Computed values

Task: estimate the r2SCAN+D4 result for a zinc atom occupying an indium lattice site in Rb2NaInI4 [P2/m] (substituted fraction x = 1/4) (remark: doubtful: it includes the strain energy of another functional's geometry).
Answer: substitution energy 1.50 eV

Q: What does r2SCANh give for N substituting for O (2-fold site) in LiNbO3 [Pm] (1 in 18)?
A: The theoretical widest gap in the density of states around EF is 1.922 eV, the theoretical HOMO-LUMO gap is 1.922 eV, the net spin magnetisation per cell is 1 Bohr magnetons and the maximum local spin moment is 0.562 Bohr magnetons.
When undoped LiNbO3 (R3c) is measured, the optical gap is 3.8 eV (single crystal, approximate, absorption edge at 330 nm).

Q: What does HSE give for the (111) surface of Ti6In2O [Fm-3m] (19.1 Å film) (remark: doubtful: it includes the strain energy of another functional's geometry)?
A: The γ_surf is 2.19 J/m2.

Q: What does DFT-LDA give for the (11-20) surface of Ca2NBr [R-3m] (3.7 Å thick film) (remark: doubtful: it includes the strain energy of another functional's geometry)?
A: The γ_surf is 0.72 J/m2.

Task: estimate the GGA-PBEsol result for an indium atom occupying a gallium lattice site in Ca5GaGe2 [I4/mcm] (substituted fraction x = 1/4) (remark: doubtful: the average over energy may be far from the value at the Fermi level itself, and can even change the other way).
Answer: density of electronic states g(E) within roughly 0.4 eV on either side of the Fermi level 0.640 states/eV per atom

Q: What does DFT-LDA give for an iron atom occupying a platinum lattice site in 1T-PtS2 (substituted fraction x = 1/9) (remark: doubtful: the moment doesn't fit the electron count, so bands are partly filled on this k-mesh)?
A: The net spin magnetisation per cell is 1.475 Bohr magnetons and the maximum local spin moment is 1.177 Bohr magnetons.

Task: estimate the DFT-LDA result for the (010) surface of MoIr2 [Cmcm] (14.3 Å thick film).
Answer: WF 5.46 eV

Q: What does HSE give for Bi substituting for Mo in TaWMo2N4 [P-3m1] (1 in 8)?
A: The density of electronic states g(E) within roughly 0.4 eV on either side of the Fermi level is 0.297 states/eV per atom.

Task: estimate the rev-vdW-DF2 result for Nb3Se2 [I4/mmm].
Answer: volume per atom 19.3 Å³/atom

Q: What does r²SCAN give for the (100) surface of TiNb4 [C2/m] (6.7 Å film)?
A: The mean nearest-neighbour (NN) spacing is 2.729 Å, the z_max − z_min of the slab's atomic positions is 5.059 Å and the minimum atomic pair distance r_min is 2.721 Å.

Q: What does GGA-PBEsol give for a bismuth atom occupying a tellurium lattice site (next to 1 Ti and 2 Zr) in a sheet of Zr3TiTe8 (substituted fraction x = 1/24)?
A: The WF is 4.82 eV.

Q: What does mBEEF give for SrPtPdO6 [P312]?
A: The density of electronic states g(E) within roughly 0.2 eV on either side of the Fermi level is 1.053 states/eV per atom.

Task: estimate the mTASK result for CrPS3Te [C2/m].
Answer: CBM effective mass 1.12 m_0

Task: estimate the DFT-LDA result for AuGaTe2 [I-42d].
Answer: volume per atom 29.5 Å³/atom

Task: estimate the HSE result for a chromium atom occupying a vanadium lattice site (site 2 of 3) in V5Pd [C2/m] (substituted fraction x = 1/20).
Answer: substitution energy 1.44 eV

Task: estimate the PET-MAD-S 1.6 (machine-learned potential) result for SrMgAu2Ge2 [P-3m1] (remark: without LO-TO splitting).
Answer: highest Γ-point phonon frequency 211 cm^-1

Task: estimate the r²SCAN result for a neutral niobium vacancy defect (site 4 of 6) in Nb14WRh [Cmmm] (supercell of 32 atoms).
Answer: density of electronic states g(E) within roughly 0.4 eV on either side of the Fermi level 1.095 states/eV per atom

Task: estimate the SevenNet-l3i5 (machine-learned potential) result for a neutral tungsten vacancy defect (next to 6 Te) in W2V2S5Te3 [P3m1] (36-atom cell, μi = μi(pure element)) (remark: doubtful: it includes the strain energy of another functional's geometry).
Answer: formation energy 1.02 eV

Q: What does vdW-DF-cx give for the (100) surface of Ag2B2SSe3 [C2] (4.5 Å thick film)?
A: The theoretical Eg^dir is 1.060 eV.

Q: What does r²SCAN give for N substituting for S (next to 1 Cd and 3 Mg) in Mg2Cd3S3Se2 [Cm] (1 in 9) (remark: doubtful)?
A: The substitution energy is 4.15 eV.

Task: estimate the HSE result for Ca4MgAg3 [P4/mmm].
Answer: density of electronic states g(E) within roughly 0.4 eV on either side of the Fermi level 0.633 states/eV per atom

Task: estimate the r²SCAN result for a neutral oxygen interstitial defect in Pd5Cu4 [I4/mmm] (in the copper-rich limit, using a cell of 27 atoms) (remark: doubtful).
Answer: formation energy 0.09 eV

Task: estimate the HSE12+SOC result for a thin film exposing the (001) face of ZrAg4 (t_film ≈ 14 Å, surface ∥ parent {110}_cubic, outermost Ag → Cd).
Answer: density of electronic states g(E) within roughly 0.2 eV on either side of the Fermi level 0.410 states/eV per atom

Q: What does r²SCAN give for a neutral lead vacancy defect in PbOsO3 [I41/amd] (supercell of 40 atoms)?
A: The density of electronic states g(E) within roughly 0.4 eV on either side of the Fermi level is 0.551 states/eV per atom.